At the DFT (PBE) level, YFeTe3 (No. 221) shows an average DOS within approximately ±0.2 eV of the Fermi level of 1.370 states/eV per atom, a spin polarization around the Fermi energy of -58.77 % and a highest spin moment of any atom of 2.260 Bohr magnetons.